F on O's site in amorphous Ga-Zn oxide (Ga:Zn = 5:1), at an O site originally bonded to Ga at 1.90 Å, Ga at 1.92 Å, Zn at 2.01 Å, Zn at 2.12 Å | DFT-r2SCAN (remark: a learned potential made the glass; not checked against measurements; one site in one model; includes a lasting rearrangement of the glass) | reaction energy for filling the oxygen vacancy with ½F2 (charge state 0 → +1, Fermi level at the CBM, negative if favorable) -4.73 eV